Simulation summary

The reaction O-H* + O-AlMe2* → (O)2AlMe* + CH4 (later ligand exchange; following O-H* + AlMe3 → O-AlMe2* + CH4; the grafted Al is bonded to one O and one OH of the surface) on hydroxylated hexagonal La2O3(0001), with 10.0 OH per nm² (1.20 nm² cell) was studied in r²SCAN+rVV10 (remark: may be largely strain; other bonds change too), where its ΔE_ZPE of the reaction, with the products at infinite separation equals -0.01 eV.